First-principles data

## system of one H atom and an unsupported 1H-WS2 monolayer with one vacant S site in its upper face
transition-state theory on RPBE-D3(0) on r2SCAN+rVV10 geometries results
remark: not checked against measurements; rough, by a factor of ten or more; no tunnelling
log10 of the rate of crossing the barrier through the sheet in s⁻¹ (from where it lands from above, 25 °C): -25.0
log10 of the rate of crossing the barrier through the sheet in s⁻¹ (from where it lands from above, 400 °C): -3.9

## one Ne atom on free-standing pristine monolayer 1T-HfS2
transition-state theory on r2SCAN+rVV10 results
remark: not checked against measurements; bonds of the sheet break open; may not be converged; rough, by a factor of ten or more; no tunnelling
log₁₀ of the per-pore translocation rate in s⁻¹ from gas at 25 °C and 1 bar: -65.5
decadic logarithm of the pre-exponential factor for sheet penetration (s⁻¹ per opening, free-gas reference at 1 bar, 25 °C): 5.9
log₁₀ of the per-pore translocation rate in s⁻¹ from gas at 400 °C and 1 bar: -25.5
decadic logarithm of the pre-exponential factor for sheet penetration (s⁻¹ per opening, free-gas reference at 1 bar, 400 °C): 6.1

## one H2S molecule on free-standing graphene with a six-atom hole (one ring) whose 6 rim atoms each carry one H
transition-state theory on RPBE-D3(0) on r2SCAN+rVV10 geometries results
remark: not checked against measurements; rough, by a factor of ten or more; no tunnelling
log₁₀ of the per-pore translocation rate in s⁻¹ from gas at 25 °C and 1 bar: -41.4
log₁₀ of the per-pore translocation rate in s⁻¹ from gas at 400 °C and 1 bar: -16.1

## one CH4 molecule on free-standing monolayer h-BN with a ten-atom hole (two fused rings) whose 8 rim atoms each carry one H, the relaxed defect's two sides differ, and one is called the upper
transition-state theory on HSE06-D3(BJ) on r2SCAN+rVV10 geometries results
remark: not checked against measurements; rough, by a factor of ten or more; no tunnelling
log₁₀ of the per-pore translocation rate in s⁻¹ from gas at 25 °C and 1 bar: -2.8
log₁₀ of the per-pore translocation rate in s⁻¹ from gas at 400 °C and 1 bar: 2.4

## single helium atom on a perfect, unsupported monolayer of hexagonal BN
transition-state theory on rev-vdW-DF2 on r2SCAN+rVV10 geometries results
remark: not checked against measurements; rough, by a factor of ten or more; no tunnelling
log₁₀ of the per-pore translocation rate in s⁻¹ from gas at 25 °C and 1 bar: -148.1
log₁₀ of the per-pore translocation rate in s⁻¹ from gas at 400 °C and 1 bar: -62.0

## Kr/graphene (single atom, free-standing sheet, C₆-ring vacancy with its 6 edge atoms replaced by N)
transition-state theory on rev-vdW-DF2 on r2SCAN+rVV10 geometries results
remark: not checked against measurements; rough, by a factor of ten or more; no tunnelling
log₁₀ of the per-pore translocation rate in s⁻¹ from gas at 25 °C and 1 bar: -15.1
log₁₀ of the per-pore translocation rate in s⁻¹ from gas at 400 °C and 1 bar: -3.4

## one Ne atom on free-standing pristine monolayer 1T-PtSe2
transition-state theory on r2SCAN+rVV10 results
remark: not checked against measurements; bonds of the sheet break open; may not be converged; rough, by a factor of ten or more; no tunnelling
log₁₀ of the per-pore translocation rate in s⁻¹ from gas at 25 °C and 1 bar: -88.6
decadic logarithm of the pre-exponential factor for sheet penetration (s⁻¹ per opening, free-gas reference at 1 bar, 25 °C): 5.9
log₁₀ of the per-pore translocation rate in s⁻¹ from gas at 400 °C and 1 bar: -35.7
decadic logarithm of the pre-exponential factor for sheet penetration (s⁻¹ per opening, free-gas reference at 1 bar, 400 °C): 6.2

## one He atom on free-standing pristine monolayer 1H-WS2
transition-state theory on rev-vdW-DF2 on r2SCAN+rVV10 geometries results
remark: not checked against measurements; rough, by a factor of ten or more; no tunnelling
log₁₀ of the per-pore translocation rate in s⁻¹ from gas at 25 °C and 1 bar: -92.8
log₁₀ of the per-pore translocation rate in s⁻¹ from gas at 400 °C and 1 bar: -37.5

## isolated O atom on free-standing pristine single-layer 1H-MoS2
transition-state theory on RPBE-D3(0) on r2SCAN+rVV10 geometries results
remark: not checked against measurements; bonds of the sheet break open; rough, by a factor of ten or more; no tunnelling
log10 of the jump frequency in s⁻¹ from the landing site over the through-membrane barrier at 25 °C: -48.8
log10 of the jump frequency in s⁻¹ from the landing site over the through-membrane barrier at 400 °C: -14.6

## one Ne atom on free-standing monolayer h-BN with a ten-atom hole (two fused rings) whose 8 rim atoms each carry one H, the relaxed defect's two sides differ, and one is called the upper
transition-state theory on HSE06-D3(BJ) on r2SCAN+rVV10 geometries results
remark: not checked against measurements; rough, by a factor of ten or more; no tunnelling
log₁₀ of the per-pore translocation rate in s⁻¹ from gas at 25 °C and 1 bar: 4.6
log₁₀ of the per-pore translocation rate in s⁻¹ from gas at 400 °C and 1 bar: 5.8

## one Ne atom on free-standing pristine hexagonal bilayer SiO2
transition-state theory on HSE06-D3(BJ) on r2SCAN+rVV10 geometries results
remark: not checked against measurements; rough, by a factor of ten or more; no tunnelling
log₁₀ of the per-pore translocation rate in s⁻¹ from gas at 25 °C and 1 bar: 1.6
log₁₀ of the per-pore translocation rate in s⁻¹ from gas at 400 °C and 1 bar: 4.4

## one Ar atom on free-standing monolayer h-BN with a four-atom hole (one N and its three neighbours) whose 6 rim atoms each carry one H
transition-state theory on rev-vdW-DF2 on r2SCAN+rVV10 geometries results
remark: not checked against measurements; rough, by a factor of ten or more; no tunnelling
log₁₀ of the per-pore translocation rate in s⁻¹ from gas at 25 °C and 1 bar: -22.6
log₁₀ of the per-pore translocation rate in s⁻¹ from gas at 400 °C and 1 bar: -6.7